Relaxed structures from a DFT study of these cases:
- a 2-atom Sn cluster on Ru(0001), with a full layer of H in fcc hollows
- a single Sn adatom on Ru(0001), with a full layer of H in fcc hollows
- a 3-atom Sn cluster on Ru(0001), with a full layer of H in fcc hollows
- a 4-atom Sn cluster on Ru(0001), with a full layer of H in fcc hollows
- a 5-atom Sn cluster on Ru(0001), with a full layer of H in fcc hollows
- a 6-atom Sn cluster on Ru(0001), with a full layer of H in fcc hollows

They can include metastable forms and reference structures, such as a clean host or a free molecule. Learned potentials proposed many of the starting structures, and made any amorphous part.

A slab (H16Ru64Sn), relaxed in r2SCAN+rVV10 with the first 32 atoms held:
81
Lattice="10.788 0 0 -5.394 9.3427 0 0 0 25.9" pbc="T T F"
Ru -0.002 1.559 2
Ru 2.695 1.559 2
Ru 5.392 1.559 2
Ru 8.089 1.559 2
Ru -1.35 3.894 2
Ru 1.347 3.894 2
Ru 4.044 3.894 2
Ru 6.741 3.894 2
Ru -2.699 6.23 2
Ru -0.002 6.23 2
Ru 2.695 6.23 2
Ru 5.392 6.23 2
Ru -4.047 8.566 2
Ru -1.35 8.566 2
Ru 1.347 8.566 2
Ru 4.044 8.566 2
Ru 1.347 0.78 4.126
Ru 4.044 0.78 4.126
Ru 6.741 0.78 4.126
Ru 9.438 0.78 4.126
Ru -0.002 3.116 4.126
Ru 2.695 3.116 4.126
Ru 5.392 3.116 4.126
Ru 8.089 3.116 4.126
Ru -1.35 5.452 4.126
Ru 1.347 5.452 4.126
Ru 4.044 5.452 4.126
Ru 6.741 5.452 4.126
Ru -2.699 7.787 4.126
Ru -0.002 7.787 4.126
Ru 2.695 7.787 4.126
Ru 5.392 7.787 4.126
Ru -0.003 1.558 6.229
Ru 2.695 1.555 6.234
Ru 5.394 1.558 6.229
Ru 8.089 1.559 6.218
Ru -1.352 3.894 6.229
Ru 1.346 3.894 6.223
Ru 4.044 3.894 6.223
Ru 6.742 3.894 6.229
Ru -2.699 6.229 6.233
Ru -0.005 6.232 6.235
Ru 2.695 6.231 6.223
Ru 5.396 6.232 6.235
Ru -4.048 8.566 6.232
Ru -1.349 8.566 6.233
Ru 1.347 8.568 6.229
Ru 4.044 8.568 6.229
Ru 1.355 0.776 8.343
Ru 4.035 0.776 8.342
Ru 0.03 3.135 8.328
Ru 2.695 3.118 8.338
Ru 5.36 3.135 8.328
Ru -1.351 5.461 8.342
Ru 1.348 5.451 8.337
Ru 4.042 5.451 8.338
Ru 6.74 5.462 8.343
Ru -2.699 7.787 8.343
Ru -0.01 7.783 8.342
Ru 2.695 7.751 8.328
Ru 5.4 7.783 8.343
Ru 6.726 0.772 8.378
Ru 9.452 0.772 8.377
Ru 8.089 3.133 8.377
H 2.695 0.004 9.385
H 5.409 0.012 9.394
H 10.769 0.012 9.394
H 1.352 2.344 9.379
H 4.038 2.344 9.379
H -1.268 2.384 9.363
H 6.658 2.385 9.363
H 0.006 4.675 9.379
H 2.695 4.673 9.372
H 5.383 4.675 9.379
H 8.088 4.654 9.394
H -1.349 7.008 9.384
H 1.349 7.001 9.379
H 4.041 7.001 9.379
H 6.739 7.008 9.385
H 2.694 9.25 9.364
Sn 8.088 1.559 10.77

A slab (H16Ru64Sn), relaxed in r2SCAN+rVV10 with the first 32 atoms held:
81
Lattice="10.788 0 0 -5.394 9.3427 0 0 0 25.9" pbc="T T F"
Ru -0.002 1.559 2
Ru 2.695 1.559 2
Ru 5.392 1.559 2
Ru 8.089 1.559 2
Ru -1.35 3.894 2
Ru 1.347 3.894 2
Ru 4.044 3.894 2
Ru 6.741 3.894 2
Ru -2.699 6.23 2
Ru -0.002 6.23 2
Ru 2.695 6.23 2
Ru 5.392 6.23 2
Ru -4.047 8.566 2
Ru -1.35 8.566 2
Ru 1.347 8.566 2
Ru 4.044 8.566 2
Ru 1.347 0.78 4.126
Ru 4.044 0.78 4.126
Ru 6.741 0.78 4.126
Ru 9.438 0.78 4.126
Ru -0.002 3.116 4.126
Ru 2.695 3.116 4.126
Ru 5.392 3.116 4.126
Ru 8.089 3.116 4.126
Ru -1.35 5.452 4.126
Ru 1.347 5.452 4.126
Ru 4.044 5.452 4.126
Ru 6.741 5.452 4.126
Ru -2.699 7.787 4.126
Ru -0.002 7.787 4.126
Ru 2.695 7.787 4.126
Ru 5.392 7.787 4.126
Ru 0.002 1.558 6.227
Ru 2.694 1.561 6.226
Ru 5.395 1.557 6.216
Ru 8.08 1.564 6.208
Ru -1.348 3.89 6.234
Ru 1.343 3.886 6.235
Ru 4.037 3.898 6.235
Ru 6.744 3.893 6.216
Ru -2.703 6.237 6.237
Ru -0.003 6.231 6.234
Ru 2.701 6.238 6.235
Ru 5.389 6.23 6.226
Ru -4.05 8.567 6.228
Ru -1.358 8.566 6.237
Ru 1.352 8.566 6.234
Ru 4.046 8.564 6.227
Ru 4.069 0.787 8.333
Ru 6.719 0.788 8.332
Ru 9.435 0.782 8.337
Ru 0 3.132 8.344
Ru 2.696 3.128 8.341
Ru 5.395 3.114 8.331
Ru 8.072 3.131 8.332
Ru 4.034 5.444 8.341
Ru 6.747 5.426 8.333
Ru -1.35 5.455 8.345
Ru 1.347 5.452 8.34
Ru -2.666 7.768 8.342
Ru -0.004 7.785 8.345
Ru 2.682 7.777 8.345
Ru 1.334 0.796 8.415
Ru 5.372 7.791 8.415
H 5.396 0.006 9.385
H 8.09 0.047 9.355
H 2.776 0.134 9.374
H 1.357 2.315 9.414
H 4.054 2.341 9.37
H 6.738 2.339 9.38
H 9.399 2.314 9.355
H -0.005 4.671 9.383
H 2.696 4.672 9.385
H 5.394 4.663 9.371
H 8.088 4.668 9.385
H 6.668 6.873 9.374
H -1.34 7.003 9.4
H 1.347 7.013 9.383
H 4.068 7.01 9.414
H -4.253 8.686 9.421
Sn 10.47 0.183 10.692

A slab (H16Ru64Sn), relaxed in RPBE with the first 32 atoms held:
81
Lattice="10.788 0 0 -5.394 9.3427 0 0 0 25.9" pbc="T T F"
Ru -0.002 1.559 2
Ru 2.695 1.559 2
Ru 5.392 1.559 2
Ru 8.089 1.559 2
Ru -1.35 3.894 2
Ru 1.347 3.894 2
Ru 4.044 3.894 2
Ru 6.741 3.894 2
Ru -2.699 6.23 2
Ru -0.002 6.23 2
Ru 2.695 6.23 2
Ru 5.392 6.23 2
Ru -4.047 8.566 2
Ru -1.35 8.566 2
Ru 1.347 8.566 2
Ru 4.044 8.566 2
Ru 1.347 0.78 4.126
Ru 4.044 0.78 4.126
Ru 6.741 0.78 4.126
Ru 9.438 0.78 4.126
Ru -0.002 3.116 4.126
Ru 2.695 3.116 4.126
Ru 5.392 3.116 4.126
Ru 8.089 3.116 4.126
Ru -1.35 5.452 4.126
Ru 1.347 5.452 4.126
Ru 4.044 5.452 4.126
Ru 6.741 5.452 4.126
Ru -2.699 7.787 4.126
Ru -0.002 7.787 4.126
Ru 2.695 7.787 4.126
Ru 5.392 7.787 4.126
Ru -0.005 1.557 6.277
Ru 2.695 1.555 6.282
Ru 5.395 1.557 6.277
Ru 8.089 1.559 6.267
Ru -1.353 3.893 6.277
Ru 1.346 3.894 6.271
Ru 4.045 3.894 6.271
Ru 6.744 3.893 6.277
Ru -2.699 6.229 6.279
Ru -0.005 6.232 6.282
Ru 2.695 6.231 6.271
Ru 5.396 6.232 6.282
Ru -4.048 8.566 6.279
Ru -1.349 8.566 6.279
Ru 1.347 8.569 6.277
Ru 4.044 8.569 6.277
Ru 1.354 0.775 8.434
Ru 4.037 0.775 8.434
Ru 0.025 3.131 8.419
Ru 2.695 3.119 8.43
Ru 5.365 3.131 8.419
Ru -1.351 5.46 8.434
Ru 1.349 5.45 8.43
Ru 4.041 5.45 8.43
Ru 6.742 5.46 8.434
Ru -2.699 7.787 8.435
Ru -0.01 7.784 8.434
Ru 2.695 7.756 8.419
Ru 5.4 7.784 8.434
Ru 6.727 0.772 8.484
Ru 9.451 0.772 8.484
Ru 8.089 3.132 8.484
H 2.695 0.005 9.493
H 5.406 0.01 9.51
H 10.773 0.009 9.51
H 1.352 2.345 9.486
H 4.039 2.345 9.486
H -1.262 2.387 9.496
H 6.653 2.388 9.496
H 0.007 4.673 9.486
H 2.696 4.673 9.486
H 5.383 4.673 9.486
H 8.089 4.657 9.51
H -1.348 7.007 9.493
H 1.351 7.001 9.486
H 4.04 7.001 9.486
H 6.738 7.007 9.493
H 2.695 9.243 9.497
Sn 8.089 1.559 10.945

A slab (H16Ru64Sn), relaxed in PBEsol with the first 32 atoms held:
81
Lattice="10.788 0 0 -5.394 9.3427 0 0 0 25.9" pbc="T T F"
Ru -0.002 1.559 2
Ru 2.695 1.559 2
Ru 5.392 1.559 2
Ru 8.089 1.559 2
Ru -1.35 3.894 2
Ru 1.347 3.894 2
Ru 4.044 3.894 2
Ru 6.741 3.894 2
Ru -2.699 6.23 2
Ru -0.002 6.23 2
Ru 2.695 6.23 2
Ru 5.392 6.23 2
Ru -4.047 8.566 2
Ru -1.35 8.566 2
Ru 1.347 8.566 2
Ru 4.044 8.566 2
Ru 1.347 0.78 4.126
Ru 4.044 0.78 4.126
Ru 6.741 0.78 4.126
Ru 9.438 0.78 4.126
Ru -0.002 3.116 4.126
Ru 2.695 3.116 4.126
Ru 5.392 3.116 4.126
Ru 8.089 3.116 4.126
Ru -1.35 5.452 4.126
Ru 1.347 5.452 4.126
Ru 4.044 5.452 4.126
Ru 6.741 5.452 4.126
Ru -2.699 7.787 4.126
Ru -0.002 7.787 4.126
Ru 2.695 7.787 4.126
Ru 5.392 7.787 4.126
Ru -0.003 1.558 6.221
Ru 2.695 1.555 6.226
Ru 5.394 1.558 6.221
Ru 8.089 1.559 6.21
Ru -1.352 3.894 6.221
Ru 1.346 3.894 6.215
Ru 4.044 3.894 6.215
Ru 6.742 3.894 6.221
Ru -2.699 6.229 6.224
Ru -0.005 6.232 6.226
Ru 2.695 6.231 6.215
Ru 5.396 6.232 6.226
Ru -4.048 8.566 6.224
Ru -1.349 8.566 6.224
Ru 1.347 8.568 6.221
Ru 4.044 8.568 6.221
Ru 1.355 0.776 8.328
Ru 4.035 0.776 8.328
Ru 0.03 3.135 8.314
Ru 2.695 3.118 8.323
Ru 5.36 3.135 8.314
Ru -1.351 5.461 8.328
Ru 1.348 5.451 8.323
Ru 4.042 5.451 8.323
Ru 6.74 5.462 8.329
Ru -2.699 7.787 8.329
Ru -0.01 7.783 8.328
Ru 2.695 7.751 8.314
Ru 5.4 7.783 8.329
Ru 6.726 0.772 8.364
Ru 9.452 0.772 8.363
Ru 8.089 3.133 8.363
H -1.268 2.384 9.35
H 6.658 2.385 9.35
H 2.695 0.004 9.371
H 5.409 0.012 9.381
H 10.769 0.012 9.381
H 1.352 2.344 9.365
H 4.038 2.344 9.366
H 0.006 4.675 9.365
H 2.695 4.673 9.358
H 5.383 4.675 9.366
H 8.088 4.654 9.381
H -1.349 7.008 9.37
H 1.349 7.001 9.366
H 4.041 7.001 9.365
H 6.739 7.008 9.371
H 2.694 9.25 9.35
Sn 8.088 1.559 10.756

A slab (H16Ru64Sn), relaxed in r2SCAN+rVV10 with the first 32 atoms held:
81
Lattice="10.788 0 0 -5.394 9.3427 0 0 0 25.9" pbc="T T F"
Ru -0.002 1.559 2
Ru 2.695 1.559 2
Ru 5.392 1.559 2
Ru 8.089 1.559 2
Ru -1.35 3.894 2
Ru 1.347 3.894 2
Ru 4.044 3.894 2
Ru 6.741 3.894 2
Ru -2.699 6.23 2
Ru -0.002 6.23 2
Ru 2.695 6.23 2
Ru 5.392 6.23 2
Ru -4.047 8.566 2
Ru -1.35 8.566 2
Ru 1.347 8.566 2
Ru 4.044 8.566 2
Ru 1.347 0.78 4.126
Ru 4.044 0.78 4.126
Ru 6.741 0.78 4.126
Ru 9.438 0.78 4.126
Ru -0.002 3.116 4.126
Ru 2.695 3.116 4.126
Ru 5.392 3.116 4.126
Ru 8.089 3.116 4.126
Ru -1.35 5.452 4.126
Ru 1.347 5.452 4.126
Ru 4.044 5.452 4.126
Ru 6.741 5.452 4.126
Ru -2.699 7.787 4.126
Ru -0.002 7.787 4.126
Ru 2.695 7.787 4.126
Ru 5.392 7.787 4.126
Ru 0.007 1.564 6.213
Ru 2.695 1.553 6.236
Ru 5.383 1.564 6.213
Ru 8.089 1.584 6.212
Ru -1.356 3.886 6.242
Ru 1.342 3.897 6.236
Ru 4.048 3.897 6.236
Ru 6.746 3.886 6.242
Ru -2.699 6.23 6.229
Ru 0.003 6.239 6.242
Ru 2.695 6.22 6.213
Ru 5.388 6.239 6.242
Ru -4.057 8.565 6.242
Ru -1.34 8.565 6.242
Ru 1.324 8.553 6.212
Ru 4.066 8.553 6.212
H 8.089 0.002 7.444
Ru 1.353 0.786 8.342
Ru 4.038 0.786 8.342
Ru 0.006 3.118 8.342
Ru 2.695 3.116 8.339
Ru 5.384 3.118 8.342
Ru 1.348 5.444 8.342
Ru 4.042 5.444 8.342
Ru -1.354 5.454 8.34
Ru 6.744 5.454 8.34
Ru -2.699 7.783 8.34
Ru 6.712 0.797 8.416
Ru 9.466 0.797 8.416
Ru 8.089 3.141 8.353
Ru -0.024 7.774 8.353
Ru 2.695 7.754 8.415
Ru 5.414 7.775 8.353
H -0.016 0.041 9.414
H 2.695 0.008 9.372
H 5.406 0.041 9.414
H -1.323 2.305 9.414
H 1.358 2.344 9.382
H 4.032 2.344 9.383
H 6.714 2.306 9.414
H 0.004 4.67 9.372
H 2.695 4.66 9.382
H 5.386 4.67 9.372
H 8.089 4.671 9.392
H -1.349 7.01 9.393
H 1.388 7.001 9.414
H 4.003 7.002 9.414
H 6.739 7.01 9.393
Sn 8.089 0.001 10.62

A slab (H16Ru64Sn), relaxed in RPBE with the first 32 atoms held:
81
Lattice="10.788 0 0 -5.394 9.3427 0 0 0 25.9" pbc="T T F"
Ru -0.002 1.559 2
Ru 2.695 1.559 2
Ru 5.392 1.559 2
Ru 8.089 1.559 2
Ru -1.35 3.894 2
Ru 1.347 3.894 2
Ru 4.044 3.894 2
Ru 6.741 3.894 2
Ru -2.699 6.23 2
Ru -0.002 6.23 2
Ru 2.695 6.23 2
Ru 5.392 6.23 2
Ru -4.047 8.566 2
Ru -1.35 8.566 2
Ru 1.347 8.566 2
Ru 4.044 8.566 2
Ru 1.347 0.78 4.126
Ru 4.044 0.78 4.126
Ru 6.741 0.78 4.126
Ru 9.438 0.78 4.126
Ru -0.002 3.116 4.126
Ru 2.695 3.116 4.126
Ru 5.392 3.116 4.126
Ru 8.089 3.116 4.126
Ru -1.35 5.452 4.126
Ru 1.347 5.452 4.126
Ru 4.044 5.452 4.126
Ru 6.741 5.452 4.126
Ru -2.699 7.787 4.126
Ru -0.002 7.787 4.126
Ru 2.695 7.787 4.126
Ru 5.392 7.787 4.126
Ru 0.006 1.563 6.257
Ru 2.695 1.554 6.284
Ru 5.385 1.563 6.257
Ru 8.089 1.581 6.258
Ru -1.356 3.886 6.29
Ru 1.343 3.897 6.284
Ru 4.048 3.897 6.284
Ru 6.746 3.886 6.29
Ru -2.699 6.23 6.276
Ru 0.003 6.239 6.29
Ru 2.695 6.221 6.258
Ru 5.388 6.239 6.29
Ru -4.057 8.565 6.29
Ru -1.341 8.565 6.29
Ru 1.328 8.555 6.258
Ru 4.063 8.555 6.258
H 8.089 0.002 7.541
Ru 1.351 0.785 8.434
Ru 4.039 0.785 8.434
Ru 0.005 3.118 8.434
Ru 2.695 3.116 8.431
Ru 5.386 3.118 8.434
Ru 8.089 3.138 8.445
Ru 1.348 5.445 8.435
Ru 4.042 5.445 8.435
Ru -1.353 5.453 8.433
Ru 6.744 5.453 8.433
Ru -2.699 7.784 8.433
Ru -0.021 7.776 8.445
Ru 5.411 7.776 8.445
Ru 6.713 0.796 8.523
Ru 9.465 0.796 8.523
Ru 2.695 7.755 8.523
H -0.013 0.038 9.533
H 2.695 0.009 9.483
H 5.403 0.038 9.533
H -1.324 2.309 9.533
H 1.359 2.344 9.492
H 4.032 2.344 9.492
H 6.715 2.31 9.533
H 0.004 4.67 9.483
H 2.695 4.659 9.492
H 5.386 4.67 9.483
H 8.089 4.671 9.501
H -1.348 7.01 9.501
H 1.384 7 9.533
H 4.007 7 9.533
H 6.739 7.01 9.501
Sn 8.089 0.002 10.79

A slab (H16Ru64Sn), relaxed in PBEsol with the first 32 atoms held:
81
Lattice="10.788 0 0 -5.394 9.3427 0 0 0 25.9" pbc="T T F"
Ru -0.002 1.559 2
Ru 2.695 1.559 2
Ru 5.392 1.559 2
Ru 8.089 1.559 2
Ru -1.35 3.894 2
Ru 1.347 3.894 2
Ru 4.044 3.894 2
Ru 6.741 3.894 2
Ru -2.699 6.23 2
Ru -0.002 6.23 2
Ru 2.695 6.23 2
Ru 5.392 6.23 2
Ru -4.047 8.566 2
Ru -1.35 8.566 2
Ru 1.347 8.566 2
Ru 4.044 8.566 2
Ru 1.347 0.78 4.126
Ru 4.044 0.78 4.126
Ru 6.741 0.78 4.126
Ru 9.438 0.78 4.126
Ru -0.002 3.116 4.126
Ru 2.695 3.116 4.126
Ru 5.392 3.116 4.126
Ru 8.089 3.116 4.126
Ru -1.35 5.452 4.126
Ru 1.347 5.452 4.126
Ru 4.044 5.452 4.126
Ru 6.741 5.452 4.126
Ru -2.699 7.787 4.126
Ru -0.002 7.787 4.126
Ru 2.695 7.787 4.126
Ru 5.392 7.787 4.126
Ru 0.007 1.564 6.206
Ru 2.695 1.554 6.228
Ru 5.383 1.564 6.206
Ru 8.089 1.585 6.205
Ru -1.356 3.886 6.234
Ru 1.342 3.897 6.228
Ru 4.048 3.897 6.228
Ru 6.746 3.886 6.234
Ru -2.699 6.23 6.221
Ru 0.003 6.239 6.234
Ru 2.695 6.22 6.206
Ru 5.388 6.239 6.234
Ru -4.057 8.565 6.234
Ru -1.34 8.565 6.234
Ru 1.324 8.553 6.205
Ru 4.066 8.553 6.205
H 8.089 0.002 7.429
Ru 1.353 0.786 8.329
Ru 4.038 0.786 8.329
Ru 0.006 3.118 8.329
Ru 2.695 3.116 8.325
Ru 5.385 3.118 8.329
Ru 8.089 3.141 8.34
Ru 1.348 5.444 8.329
Ru 4.042 5.444 8.329
Ru -1.353 5.454 8.327
Ru 6.744 5.454 8.327
Ru -2.699 7.783 8.327
Ru -0.023 7.775 8.34
Ru 5.414 7.775 8.341
Ru 6.71 0.798 8.397
Ru 9.468 0.798 8.397
Ru 2.695 7.752 8.397
H -0.016 0.039 9.401
H 2.695 0.007 9.359
H 5.406 0.04 9.401
H -1.325 2.306 9.401
H 1.358 2.344 9.368
H 4.032 2.344 9.368
H 6.716 2.307 9.401
H -2.699 4.672 9.377
H 0.004 4.67 9.359
H 2.695 4.66 9.368
H 5.387 4.67 9.359
H -4.048 7.009 9.378
H -1.35 7.009 9.378
H 1.387 7.002 9.401
H 4.005 7.002 9.401
Sn 8.089 0.002 10.597

A slab (H16Ru64Sn2), relaxed in r2SCAN+rVV10 with the first 32 atoms held:
82
Lattice="10.788 0 0 -5.394 9.3427 0 0 0 25.9" pbc="T T F"
Ru -0.002 1.559 2
Ru 2.695 1.559 2
Ru 5.392 1.559 2
Ru 8.089 1.559 2
Ru -1.35 3.894 2
Ru 1.347 3.894 2
Ru 4.044 3.894 2
Ru 6.741 3.894 2
Ru -2.699 6.23 2
Ru -0.002 6.23 2
Ru 2.695 6.23 2
Ru 5.392 6.23 2
Ru -4.047 8.566 2
Ru -1.35 8.566 2
Ru 1.347 8.566 2
Ru 4.044 8.566 2
Ru 1.347 0.78 4.126
Ru 4.044 0.78 4.126
Ru 6.741 0.78 4.126
Ru 9.438 0.78 4.126
Ru -0.002 3.116 4.126
Ru 2.695 3.116 4.126
Ru 5.392 3.116 4.126
Ru 8.089 3.116 4.126
Ru -1.35 5.452 4.126
Ru 1.347 5.452 4.126
Ru 4.044 5.452 4.126
Ru 6.741 5.452 4.126
Ru -2.699 7.787 4.126
Ru -0.002 7.787 4.126
Ru 2.695 7.787 4.126
Ru 5.392 7.787 4.126
Ru -0.005 1.555 6.229
Ru 2.695 1.556 6.222
Ru 5.394 1.566 6.225
Ru 8.083 1.564 6.228
Ru -1.356 3.884 6.232
Ru 1.353 3.89 6.224
Ru 4.051 3.884 6.232
Ru 6.743 3.884 6.226
Ru -2.698 6.229 6.224
Ru -0.005 6.229 6.213
Ru 2.697 6.229 6.219
Ru 5.393 6.227 6.235
Ru -4.048 8.564 6.231
Ru -1.353 8.56 6.222
Ru 1.347 8.568 6.232
Ru 4.045 8.568 6.232
Ru 1.349 0.773 8.338
Ru 4.024 0.764 8.336
Ru 0.037 3.129 8.32
Ru 2.676 3.103 8.347
Ru -1.345 5.466 8.329
Ru 1.34 5.456 8.325
Ru 4.033 5.484 8.323
Ru 6.748 5.487 8.325
Ru -0.007 7.73 8.319
Ru 2.699 7.746 8.328
Ru -2.709 7.772 8.339
Ru 5.397 7.783 8.344
Ru 6.729 0.784 8.385
Ru 9.445 0.768 8.377
Ru 5.373 3.101 8.448
Ru 8.076 3.11 8.429
H -1.262 2.421 9.341
H 2.63 4.672 9.349
H 5.397 4.718 9.334
H -0.009 9.24 9.322
H -0.004 0.007 9.386
H 2.705 0.003 9.372
H 1.358 2.332 9.401
H -2.63 4.67 9.373
H 0.002 4.674 9.369
H -4.045 7.015 9.39
H -1.352 7.002 9.387
H 1.347 7.001 9.386
H 4.042 7.006 9.392
H 2.684 9.247 9.356
H 6.742 3.137 9.587
H 4.035 3.166 9.551
Sn 5.02 1.567 10.738
Sn 8.106 1.59 10.788

A slab (H16Ru64Sn2), relaxed in r2SCAN+rVV10 with the first 32 atoms held:
82
Lattice="10.788 0 0 -5.394 9.3427 0 0 0 25.9" pbc="T T F"
Ru -0.002 1.559 2
Ru 2.695 1.559 2
Ru 5.392 1.559 2
Ru 8.089 1.559 2
Ru -1.35 3.894 2
Ru 1.347 3.894 2
Ru 4.044 3.894 2
Ru 6.741 3.894 2
Ru -2.699 6.23 2
Ru -0.002 6.23 2
Ru 2.695 6.23 2
Ru 5.392 6.23 2
Ru -4.047 8.566 2
Ru -1.35 8.566 2
Ru 1.347 8.566 2
Ru 4.044 8.566 2
Ru 1.347 0.78 4.126
Ru 4.044 0.78 4.126
Ru 6.741 0.78 4.126
Ru 9.438 0.78 4.126
Ru -0.002 3.116 4.126
Ru 2.695 3.116 4.126
Ru 5.392 3.116 4.126
Ru 8.089 3.116 4.126
Ru -1.35 5.452 4.126
Ru 1.347 5.452 4.126
Ru 4.044 5.452 4.126
Ru 6.741 5.452 4.126
Ru -2.699 7.787 4.126
Ru -0.002 7.787 4.126
Ru 2.695 7.787 4.126
Ru 5.392 7.787 4.126
Ru -0.005 1.559 6.219
Ru 2.699 1.559 6.219
Ru 5.393 1.557 6.232
Ru 8.088 1.557 6.233
Ru -1.353 3.894 6.228
Ru 1.347 3.898 6.235
Ru 4.046 3.894 6.228
Ru 6.74 3.895 6.232
Ru -2.697 6.226 6.226
Ru 0.002 6.234 6.228
Ru 2.692 6.234 6.229
Ru 5.391 6.226 6.226
Ru -4.047 8.566 6.207
Ru -1.342 8.559 6.231
Ru 1.347 8.558 6.222
Ru 4.035 8.559 6.23
Ru 1.347 0.777 8.324
Ru 4.035 0.796 8.331
Ru 6.741 0.804 8.328
Ru 9.447 0.796 8.331
Ru -0.01 3.069 8.323
Ru 2.704 3.068 8.323
Ru 5.401 3.108 8.342
Ru 8.081 3.108 8.342
Ru 6.741 5.439 8.337
Ru -2.743 7.808 8.312
Ru 5.437 7.808 8.312
Ru -1.362 5.435 8.371
Ru 4.057 5.435 8.37
Ru 1.347 5.456 8.391
Ru 0.007 7.783 8.428
Ru 2.687 7.783 8.428
H -0.009 4.572 9.349
H 2.698 4.571 9.348
H -1.448 7.122 9.322
H 4.142 7.124 9.323
H 2.694 0 9.37
H 8.156 0 9.373
H 1.347 2.332 9.377
H 4.048 2.327 9.388
H 6.742 2.338 9.384
H 9.435 2.328 9.388
H -2.699 4.675 9.384
H 5.392 4.676 9.385
H 6.739 7.009 9.382
H -5.393 9.342 9.369
H -0.07 9.34 9.373
H 1.346 7.814 9.59
Sn -0.166 6.239 10.79
Sn 2.858 6.239 10.789

A slab (H16Ru64Sn2), relaxed in r2SCAN+rVV10 with the first 32 atoms held:
82
Lattice="10.788 0 0 -5.394 9.3427 0 0 0 25.9" pbc="T T F"
Ru -0.002 1.559 2
Ru 2.695 1.559 2
Ru 5.392 1.559 2
Ru 8.089 1.559 2
Ru -1.35 3.894 2
Ru 1.347 3.894 2
Ru 4.044 3.894 2
Ru 6.741 3.894 2
Ru -2.699 6.23 2
Ru -0.002 6.23 2
Ru 2.695 6.23 2
Ru 5.392 6.23 2
Ru -4.047 8.566 2
Ru -1.35 8.566 2
Ru 1.347 8.566 2
Ru 4.044 8.566 2
Ru 1.347 0.78 4.126
Ru 4.044 0.78 4.126
Ru 6.741 0.78 4.126
Ru 9.438 0.78 4.126
Ru -0.002 3.116 4.126
Ru 2.695 3.116 4.126
Ru 5.392 3.116 4.126
Ru 8.089 3.116 4.126
Ru -1.35 5.452 4.126
Ru 1.347 5.452 4.126
Ru 4.044 5.452 4.126
Ru 6.741 5.452 4.126
Ru -2.699 7.787 4.126
Ru -0.002 7.787 4.126
Ru 2.695 7.787 4.126
Ru 5.392 7.787 4.126
Ru -0.003 1.556 6.22
Ru 2.698 1.557 6.236
Ru 5.394 1.554 6.229
Ru 8.079 1.555 6.231
Ru -1.35 3.894 6.207
Ru 1.349 3.898 6.219
Ru 4.045 3.897 6.229
Ru 6.736 3.896 6.226
Ru -2.702 6.233 6.227
Ru -0.003 6.241 6.231
Ru 2.694 6.232 6.233
Ru 5.393 6.23 6.232
Ru -4.049 8.564 6.228
Ru -1.345 8.567 6.229
Ru 1.339 8.57 6.222
Ru 4.041 8.566 6.232
Ru 1.302 0.796 8.324
Ru 9.456 0.779 8.331
Ru -0.005 3.118 8.324
Ru 2.658 3.147 8.323
Ru 8.128 3.144 8.312
Ru -1.355 5.402 8.312
Ru 1.356 5.435 8.331
Ru 4.041 5.462 8.342
Ru 6.729 5.458 8.337
Ru 2.716 7.776 8.329
Ru 5.382 7.785 8.342
Ru 4.048 0.778 8.393
Ru 6.732 0.775 8.428
Ru 5.385 3.136 8.369
Ru -2.72 7.785 8.372
Ru -0.002 7.798 8.428
H 3.958 2.395 9.348
H 6.9 2.357 9.329
H -1.307 6.869 9.32
H 2.604 0.046 9.351
H 10.777 0.005 9.389
H 8.119 0.056 9.371
H -1.351 2.341 9.369
H 1.342 2.339 9.377
H -2.698 4.672 9.383
H -0.005 4.673 9.371
H 2.689 4.68 9.389
H 5.394 4.671 9.385
H -4.045 7.008 9.386
H 1.313 6.954 9.371
H 4.043 7.009 9.384
H 0.69 8.944 9.59
Sn 5.484 1.703 10.789
Sn -1.417 8.42 10.79

A slab (H16Ru64Sn2), relaxed in r2SCAN+rVV10 with the first 32 atoms held:
82
Lattice="10.788 0 0 -5.394 9.3427 0 0 0 25.9" pbc="T T F"
Ru -0.002 1.559 2
Ru 2.695 1.559 2
Ru 5.392 1.559 2
Ru 8.089 1.559 2
Ru -1.35 3.894 2
Ru 1.347 3.894 2
Ru 4.044 3.894 2
Ru 6.741 3.894 2
Ru -2.699 6.23 2
Ru -0.002 6.23 2
Ru 2.695 6.23 2
Ru 5.392 6.23 2
Ru -4.047 8.566 2
Ru -1.35 8.566 2
Ru 1.347 8.566 2
Ru 4.044 8.566 2
Ru 1.347 0.78 4.126
Ru 4.044 0.78 4.126
Ru 6.741 0.78 4.126
Ru 9.438 0.78 4.126
Ru -0.002 3.116 4.126
Ru 2.695 3.116 4.126
Ru 5.392 3.116 4.126
Ru 8.089 3.116 4.126
Ru -1.35 5.452 4.126
Ru 1.347 5.452 4.126
Ru 4.044 5.452 4.126
Ru 6.741 5.452 4.126
Ru -2.699 7.787 4.126
Ru -0.002 7.787 4.126
Ru 2.695 7.787 4.126
Ru 5.392 7.787 4.126
Ru 0 1.555 6.234
Ru 2.694 1.554 6.227
Ru 5.383 1.565 6.241
Ru 8.092 1.564 6.237
Ru -1.358 3.896 6.202
Ru 1.338 3.899 6.216
Ru 4.053 3.903 6.222
Ru 6.732 3.894 6.227
Ru -2.699 6.225 6.213
Ru 0.003 6.222 6.225
Ru 2.695 6.22 6.235
Ru 5.387 6.226 6.234
Ru -4.05 8.567 6.216
Ru -1.357 8.577 6.227
Ru 1.345 8.567 6.235
Ru 4.051 8.567 6.236
Ru 6.763 0.767 8.334
Ru 9.425 0.769 8.343
Ru -0.006 3.118 8.345
Ru 2.666 3.139 8.319
Ru 8.088 3.12 8.332
Ru -1.361 5.461 8.326
Ru 6.767 5.463 8.325
Ru -2.697 7.758 8.326
Ru -0.005 7.788 8.329
Ru 2.696 7.809 8.328
Ru 5.39 7.795 8.336
Ru 4.072 0.745 8.381
Ru 1.325 0.776 8.417
Ru 5.381 3.097 8.431
Ru 1.332 5.458 8.357
Ru 4.018 5.452 8.428
H 2.694 1.665 9.288
H 8.098 0.005 9.394
H -1.355 2.375 9.361
H 6.794 2.407 9.381
H -0.027 4.652 9.377
H 5.487 4.742 9.372
H 8.088 4.67 9.381
H -4.044 7.002 9.377
H -1.349 7.002 9.371
H 1.287 7.008 9.365
H 4.102 7.013 9.379
H -2.736 9.198 9.387
H -5.379 9.338 9.409
H -0.007 9.266 9.396
H 4.804 1.948 9.58
H 2.689 5.342 9.563
Sn 1.079 2.415 10.671
Sn 3.93 3.828 10.73
